{"compound": "amorphous Al2O3 with 7.2 OH per nm²", "system": "reaction [C2H3O2]* + MoOCl4 → Cl* + [C2H3O2]MoOCl3* at a full inhibitor layer of acetic acid (bound by AcOH + OH* → C2H3O2* + H2O; 5.4 per nm²), less one molecule per cell,, 1.11 nm² cell, gas at 10 Pa", "method": "transition-state theory on rev-vdW-DF2//r2SCAN+rVV10", "remark": "not checked against measurements; one patch of a glass that a learned potential made; the product can fall back, so it assumes a further step that takes 1 s; the reference layer relaxed to a lower form; the slab has a lower form; with estimated vibrations", "log10 of the net turnover frequency in s⁻¹ at 250 °C, neglecting competing reactions": -14.2, "log10 of the net turnover frequency in s⁻¹ at 400 °C, neglecting competing reactions": -13.9, "log10 of the net turnover frequency in s⁻¹ at 550 °C, neglecting competing reactions": -13.7}
{"compound": "amorphous SiO2 with 4.1 OH per nm²", "system": "reaction RuCpEt(CO)2 → Ru(C5H5)Et(CO)* + CO (RuCpEt(CO)2 = dicarbonyl(cyclopentadienyl)(ethyl)ruthenium), 1.45 nm² cell, gas at 10 Pa", "method": "transition-state theory on r2SCAN+rVV10", "remark": "this method missed its lab check on sticking probabilities; one patch of a glass that a learned potential made; the slab has a lower form; with estimated vibrations", "log10 of the net turnover frequency in s⁻¹ at 150 °C, neglecting competing reactions": -17.3, "log10 of the net turnover frequency in s⁻¹ at 250 °C, neglecting competing reactions": -14.1, "log10 of the net turnover frequency in s⁻¹ at 350 °C, neglecting competing reactions": -12.0, "log10 of the net turnover frequency in s⁻¹ at 450 °C, neglecting competing reactions": -10.4}
{"compound": "bare TiN(100) surface", "system": "reaction [C4H7O]* + Ru(PhEt)(Et-chd) → [C4H7O]Ru(PhEt)* + Et-chd (Ru(PhEt)(Et-chd) = (1-ethyl-1,4-cyclohexadiene)(ethylbenzene)ruthenium) at a full inhibitor layer of butanal (bound by butanal → C4H7O* + ½ H2; 5.6 per nm²), cell footprint 1.78 nm², gas pressure set to 10 Pa", "method": "transition-state theory on rev-vdW-DF2//r2SCAN+rVV10", "remark": "not checked against measurements; from a constrained structure, not a true saddle; its electronic state is in doubt; the final products' energy is unknown; with estimated vibrations", "log10 of the net turnover frequency in s⁻¹ at 150 °C, neglecting competing reactions": -59.2, "log10 of the net turnover frequency in s⁻¹ at 250 °C, neglecting competing reactions": -48.2, "log10 of the net turnover frequency in s⁻¹ at 350 °C, neglecting competing reactions": -40.6}
{"compound": "bare Ru(0001)", "system": "reaction [C4H9N]H* + Ru(EtCp)2 → [C4H9N]Ru(EtCp)* + EtCpH (Ru(EtCp)2 = bis(ethylcyclopentadienyl)ruthenium) at a full inhibitor layer of butylamine (bound by BuNH2 → C4H10N* + ½ H2; 2.5 per nm²), 1.57 nm² cell, gas at 10 Pa", "method": "transition-state theory on optB88-vdW//r2SCAN+rVV10", "remark": "not checked against measurements; an unconfirmed saddle; the product can fall back, so it assumes a further step that takes 1 s; the separated products may be too high; with estimated vibrations", "log10 of the net turnover frequency in s⁻¹ at 150 °C, neglecting competing reactions": -21.7, "log10 of the net turnover frequency in s⁻¹ at 250 °C, neglecting competing reactions": -18.4, "log10 of the net turnover frequency in s⁻¹ at 350 °C, neglecting competing reactions": -15.2}
{"compound": "a-HfO2 with a surface OH coverage of 6.7 per nm²", "system": "reaction O-[C5H13O2Si]* + Hf(OtBu)4 → O-Hf(OtBu)3* + [C5H13O2Si]OtBu* (Hf(OtBu)4 = tetrakis(tert-butoxo)hafnium) at a full inhibitor layer of trimethoxy(propyl)silane (bound by Si(nPr)(OMe)3 + H* → SiC5H13O2* + CH4O; 2.5 per nm²), less one molecule per cell,, cell footprint 1.19 nm², gas pressure set to 10 Pa", "method": "transition-state theory on r2SCAN+rVV10", "remark": "not checked against measurements; an unconfirmed saddle; crowded by its periodic images; one patch of a glass that a learned potential made; the product can fall back, so it assumes a further step that takes 1 s; with estimated vibrations", "log10 of the net turnover frequency in s⁻¹ at 150 °C, neglecting competing reactions": -25.2, "log10 of the net turnover frequency in s⁻¹ at 250 °C, neglecting competing reactions": -24.5, "log10 of the net turnover frequency in s⁻¹ at 350 °C, neglecting competing reactions": -24.0}
{"compound": "Cu (111), bare", "system": "reaction Hf(NEtMe)4 → Hf(NEtMe)3* + NEtMe* (Hf(NEtMe)4 = tetrakis(ethylmethylamido)hafnium) at a full inhibitor layer of ethanol (bound by EtOH → C2H5O* + ½ H2; 4.7 per nm²), less one molecule per cell,, cell footprint 1.48 nm², gas pressure set to 10 Pa", "method": "transition-state theory on optB88-vdW//r2SCAN+rVV10", "remark": "not checked against measurements; a product has no bond to the surface, and might desorb; from a constrained structure, not a true saddle; includes a rearrangement of the surface; the inhibitors move aside, over an unknown barrier; the product can fall back, so it assumes a further step that takes 1 s; with estimated vibrations", "log10 of the net turnover frequency in s⁻¹ at 150 °C, neglecting competing reactions": 0.5, "log10 of the net turnover frequency in s⁻¹ at 250 °C, neglecting competing reactions": -2.8, "log10 of the net turnover frequency in s⁻¹ at 350 °C, neglecting competing reactions": -4.9}
{"compound": "OH- and NH-terminated β-Si3N4(0001) (6.0 OH/nm², 6.0 NH/nm²)", "system": "reaction O-[C3H9Si]* + Hf(NMe2)4 → O-Hf(NMe2)3* + [C3H9Si]NMe2 (Hf(NMe2)4 = tetrakis(dimethylamido)hafnium) at a full inhibitor layer of (dimethylamino)trimethylsilane (bound by SiMe3(NMe2) + H* → SiC3H9* + C2H7N; 2.0 per nm²), less one molecule per cell,, cell footprint 1.50 nm², gas pressure set to 10 Pa", "method": "transition-state theory on HSE06-D3(BJ)//r2SCAN+rVV10", "remark": "not checked against measurements; an unconfirmed saddle; the separated products may be too high; the slab has a lower form; with estimated vibrations", "log10 of the net turnover frequency in s⁻¹ at 150 °C, neglecting competing reactions": -19.0, "log10 of the net turnover frequency in s⁻¹ at 250 °C, neglecting competing reactions": -15.7, "log10 of the net turnover frequency in s⁻¹ at 350 °C, neglecting competing reactions": -13.6}
{"compound": "W (110), bare", "system": "reaction MoCl5 → MoCl4* + Cl* at a full inhibitor layer of acetic acid (bound by AcOH → C2H3O2* + ½ H2; 7.4 per nm²), less one molecule per cell,, cell footprint 1.48 nm², gas pressure set to 10 Pa", "method": "transition-state theory on rev-vdW-DF2//r2SCAN+rVV10", "remark": "not checked against measurements; a product has no bond to the surface, and might desorb; each molecule is taken to wait as the bound ion; the adsorbed precursor is ionized, so this holds only at about one per cell; the inhibitors move aside, over an unknown barrier; the product can fall back, so it assumes a further step that takes 1 s; with estimated vibrations", "log10 of the net turnover frequency in s⁻¹ at 250 °C, neglecting competing reactions": -4.1, "log10 of the net turnover frequency in s⁻¹ at 400 °C, neglecting competing reactions": -4.8, "log10 of the net turnover frequency in s⁻¹ at 550 °C, neglecting competing reactions": -6.4}
{"compound": "Mo (110), bare", "system": "reaction [C4H9S]* + Mo(NMe2)4 → NMe2* + [C4H9S]Mo(NMe2)3 (Mo(NMe2)4 = tetrakis(dimethylamido)molybdenum) at a full inhibitor layer of butanethiol (bound by BuSH → C4H9S* + ½ H2; 5.9 per nm²), cell footprint 1.54 nm², gas pressure set to 10 Pa", "method": "transition-state theory on rev-vdW-DF2//r2SCAN+rVV10", "remark": "not checked against measurements; an inhibitor lifts off the surface, over an unknown barrier; from a constrained structure, not a true saddle; the final products' energy is unknown; with estimated vibrations", "log10 of the net turnover frequency in s⁻¹ at 150 °C, neglecting competing reactions": -86.8, "log10 of the net turnover frequency in s⁻¹ at 250 °C, neglecting competing reactions": -71.3, "log10 of the net turnover frequency in s⁻¹ at 350 °C, neglecting competing reactions": -60.7}
{"compound": "Cu2O(100) with 5.6 bridging OH per nm² (a model of copper's native oxide)", "system": "reaction [C5H7O2]* + Ru(tmm)(CO)3 → [C5H7O2]Ru(tmm)(CO)2* + CO (Ru(tmm)(CO)3 = tricarbonyl(trimethylenemethane)ruthenium) at a full inhibitor layer of acetylacetone (enol) (bound by Hacac + OH* → C5H7O2* + H2O; 2.8 per nm²), less one molecule per cell,, 1.43 nm² cell, gas at 10 Pa", "method": "transition-state theory on HSE06-D3(BJ)//r2SCAN+rVV10", "remark": "not checked against measurements; an unconfirmed saddle; the separated products may be too high; with estimated vibrations", "log10 of the net turnover frequency in s⁻¹ at 150 °C, neglecting competing reactions": -21.9, "log10 of the net turnover frequency in s⁻¹ at 250 °C, neglecting competing reactions": -18.0, "log10 of the net turnover frequency in s⁻¹ at 350 °C, neglecting competing reactions": -15.3}